First-principles data

[RPBE//rev-vdW-DF2] cyclo[CCCH2CCHCHCHCH] on the Al/Cu-terminated θ-CuAl2(101) surface (remark: the same calculation in rev-vdW-DF2 missed its lab check): ΔE_form (ref. CH4(g) and H2(g)) = 12.57 eV
[DD-r2SCAN] diamond cubic elemental silicon, complex of a selenium substitutional and a gold substitutional, net magnetization 1 μB (q = 0), 0 μB (q = -1): E(-1/0) - E_VBM = 0.98 eV, E_CBM - E(-1/0) = 0.17 eV
[HSE] α-quartz SiO2 (space group P3221), Ge on Si's site next to interstitial Li, charge 0, spin 1/2, about C1 symmetry (remark: this charge is never the stable one): summed spin population Σρ(Ge) = 0.47 electrons, summed spin population Σρ(Li) = 0.00 electrons, summed spin population Σρ(O) = 0.52 electrons, summed spin population Σρ(Si) = 0.01 electrons
[G0W0@ωB97X-D3(BJ)//ωB97X-D3(BJ)] gaseous Cr(CO)4(NMe3), name: tetracarbonyl(trimethylamine)chromium (remark: not checked against measurements): binding energy of occupied level 1 counted down from the HOMO, degenerate levels counted once = 7.1 eV, binding energy of occupied level 2 counted down from the HOMO, degenerate levels counted once = 7.3 eV, binding energy of occupied level 3 counted down from the HOMO, degenerate levels counted once = 11.0 eV, binding energy of occupied level 4 counted down from the HOMO, degenerate levels counted once = 13.2 eV, binding energy of occupied level 5 counted down from the HOMO, degenerate levels counted once = 13.3 eV, binding energy of occupied level 6 counted down from the HOMO, degenerate levels counted once = 13.7 eV
[DD-PBE0] Cl-for-O substitution in amorphous In-Ga oxide with 1 In to every 5 Ga, at the oxygen site whose three bonds to gallium measured 1.87, 1.91 and 1.92 Å before defect formation (remark: a learned potential made the glass; not checked against measurements; one site in one model; one of its charges may have a lower form; includes a lasting rearrangement of the glass): E_CBM - E(-1/+1) = -0.55 eV
[r2SCAN+rVV10] α-MoO3(010) (initially bare) at a coverage of 3.1 HCl/nm², lateral cell area of 1.29 nm² (remark: a rebuilt layer, which a real surface needn't reach; the slab may be too thin): energy of the highest occupied electronic state in the slab's upper half, with the vacuum level at zero = -7.91 eV, conduction band minimum of the slab's upper half relative to vacuum = -6.31 eV
[r2SCAN + Kubo-Greenwood on PBEsol geometries] iridium (Ir) (space group Fm-3m, no. 225), randomly distributed Zn_Ir substitutional defects, 2.9 defects per 100 lattice sites, static lattice, directionally averaged: ρ_res = 11.2 μΩ-cm, residual resistivity per unit defect concentration = 3.9 μΩ cm per % of sites
[HSE] monoclinic hafnium dioxide, complex of interstitial nitrogen and a zirconium-on-hafnium substitution, charge 0, spin 1/2, about C1 symmetry, nucleus: O with 3 Hf at 2.04 to 2.15 Å, 2.51 Å from the atom with the most spin (remark: this charge is never the stable one): isotropic ¹⁷O HFCC = -14.7 MHz, axial component of the ¹⁷O hyperfine tensor, (A∥ − A_iso)/2 = -8.73 MHz, ¹⁷O quadrupole coupling constant = 0.91 MHz, nuclear quadrupole coupling asymmetry η = 0.89, net unpaired spin inside the atomic Voronoi polyhedron = 0.049 electrons, site-projected net spin of s character (PAW sphere) = 0.002 electrons
[RPBE] individual Zn atom on the (111) surface of Al (remark: the same calculation in r2SCAN+rVV10 missed its lab check on barriers): ΔE_hop, easy direction = 0.049 eV
[r2SCAN+rVV10] clean niobium (110) surface, reaction WCl5 → WCl4* + Cl* (dissociative adsorption), 1.23 nm² slab cell: ZPE correction to the activation barrier, relative to the adsorbed state = -0.01 eV, zero-point energy correction to the transition-state energy relative to the separated reactants = 0.01 eV, zero-point vibrational contribution to ΔE_ads in the pre-reaction state = 0.02 eV
[r²SCAN] amorphous In-Ga oxide (In:Ga = 1:2), O atom (bonded to 4 In at 2.12 to 2.23 Å), defect-free, quenched sample 4 (remark: such values missed their lab check; a learned potential made the glass): ¹⁷O quadrupolar coupling constant C_Q = 2.15 MHz, asymmetry parameter of the nuclear quadrupole interaction = 0.31
[r2SCAN ΔSCF on HSE06+D3(BJ) geometries] single-layer MoS2 with an amorphous SiO2 overlayer, Si atom (bonded to 3 O at 1.61 to 1.66 Å and 1 Si at 2.35 Å; 1.3 Å from the defect's centre; 2.0 Å into the amorphous SiO2 from the interface) at an O vacancy (charge 0; 1.8 Å into the amorphous SiO2 from the interface) in a stack (remark: atoms' shifts narrowly missed their lab check; one small model of the interface; the frozen core made Si's shifts 12% too large in test molecules): change in the same atom's Si 2p binding energy on introducing the defect = -0.86 eV
[HSE06 at r2SCAN's lattice] Cu2O (space group Pn-3m), vacancy of O next to interstitial H, charge -1, C2v symmetry, local vibrational mode: the 2nd highest of 2: harmonic wavenumber for a supercell of 72 lattice sites with single-k-point sampling = 1094 1/cm
[r2SCAN on HSE06 geometries] hexagonal gallium(III) nitride, complex of a nitrogen monovacancy and an indium-on-gallium substitution, charge 0, spin 1/2, about Cs symmetry, nucleus: N with 4 Ga at 1.93 to 1.95 Å, 1.95 Å from the atom with the most spin (remark: in a test radical the isotropic part was over 25% off the all-electron value): isotropic part of the nitrogen-14 hyperfine tensor = 38.5 MHz, ¹⁴N anisotropic hyperfine constant b (A∥ = a + 2b) = 4.04 MHz
[GGA-PBEsol] Ta48N12O40 as a non-crystalline solid, formed by rapid cooling of the melt (remark: not fully relaxed; a learned potential made the glass): shortest N–N distance = 2.57 Å, minimum N–O interatomic distance = 2.40 Å, minimum N–Ta interatomic distance = 1.92 Å, shortest O–O distance = 2.30 Å, minimum O–Ta interatomic distance = 1.83 Å, shortest Ta–Ta distance = 2.61 Å
[PBEsol on HSE06 geometries] magnesia (MgO) (space group Fm-3m, no. 225), complex of a sodium-on-magnesium substitution and a nitrogen-on-oxygen substitution, charge 0, spin 1, about C2v symmetry, nucleus: Na with 5 O at 2.15 to 2.22 Å and 1 N at 2.24 Å, part of the defect, 2.24 Å from the atom with the most spin: e²qQ/h for ²³Na = 1.25 MHz, net unpaired spin inside the atomic Voronoi polyhedron = 0.021 electrons
[HSE06 on r2SCAN geometries] amorphous gallium-zinc oxide (5:1 Ga:Zn), O atom (bonded to 4 Ga at 1.88 to 2.14 Å), defect-free, melt-quenched sample 7 (remark: such values missed their lab check; a learned potential made the glass): ¹⁷O quadrupolar coupling constant C_Q = -1.89 MHz
[r2SCAN+rVV10//rev-vdW-DF2] NO on Rh(111) precovered with C5HF6O2 (hfac) at 1.3 per nm², 1.57 nm² cell, hfac: hexafluoroacetylacetonate (remark: the same calculation in rev-vdW-DF2 missed its lab check on clean surfaces; the slab's lower magnetic state isn't used): chemisorption or physisorption energy (negative if bound) = -2.71 eV
[r²SCAN] 3C-SiC (F-43m) with B on 1.56% of the Si sites (7.6×10²⁰ cm⁻³), periodic array of neutral dopants, at the undoped r2SCAN lattice, no spin-orbit coupling (remark: not checked against measurements): valence-band shift ΔEv relative to the undoped crystal, aligned at the host cores = 0.098 eV, band-unfolding weight of the VBM state = 94 %, B character of the VBM = 1.2 %, ΔE_CBM (doped minus undoped, host cores aligned) = 0.065 eV, fraction of spectral weight preserved at the conduction band edge = 100 %, fraction of the conduction band edge state on boron = 0.2 %
[LAK on r2SCAN geometries] amorphous phase of In-Ga-Zn-O with 5:1:6 cation stoichiometry, In atom (bonded to 5 O; 2.46 Å from the defect) at interstitial H (charge +1; as a hydroxyl; nearest metals Zn at 2.2 Å, In at 2.5 Å, Zn at 2.5 Å, In at 2.5 Å and In at 2.6 Å) (remark: such values missed their lab check, which had only other elements; a learned potential made the glass): ¹¹⁵In nuclear quadrupole coupling constant (C_Q) = -160 MHz
[LAK on r2SCAN geometries] Si-substituted BAs (F-43m, B-site dopant fraction 6.25%, dopant concentration 2.3×10²¹ cm⁻³), periodic neutral impurities, r2SCAN lattice of the undoped host, spin-orbit coupling neglected (remark: not checked against measurements): zone-folding-corrected Fermi velocity ratio vF(doped)/vF(undoped band) = 0.99, Bloch character of the unfolded band at the Fermi energy = 97 %, silicon admixture in the band at the Fermi energy = 6.8 %, fraction of the band on the replaced host atom prior to doping, at the Fermi surface = 2.7 %
[rev-vdW-DF2] reaction Hf(NH2)Cp2Cl2* → HfCp2Cl2* + NH2* on Hf/N-terminated HfN(100): Hf-N bond length in the transition state (breaking bond) = 3.23 Å, absolute value of the transition-state imaginary frequency, frozen slab = 56 1/cm, q_ads(TS), net Bader charge = -1.23 e, E_ZPE(TS) − E_ZPE(IS) = 0.09 eV
[HSE06 on r2SCAN geometries] bulk InN (P63mc) in which tin occupies 6.25% of the indium positions (impurity density 2.0×10²¹ cm⁻³), periodic neutral impurities, r2SCAN lattice of the undoped host, spin-orbit coupling neglected (remark: this method missed its lab check): Burstein–Moss shift ΔEBM (undoped host, rigid bands, same electron concentration) = 2.386 eV, m*e,opt of the undoped host in the RBA at matched carrier density = 0.522 mₑ, unscreened plasmon energy of the undoped host at matched electron density in the rigid-band approximation (RBA) = 2.30 eV
[r²SCAN] zinc-blende GaAs (space group F-43m), Os on Ga's site, in its lowest form at each charge: lowest eigenvalue of the elastic dipole tensor in charge state 0 (positive for lattice expansion) = -2.9 eV, median of the three elastic dipole tensor eigenvalues for the defect with charge 0 (positive when the crystal tends to expand) = -2.6 eV, highest principal component of the elastic dipole tensor, P_max (charge state 0, positive for expansion of the host) = 2.9 eV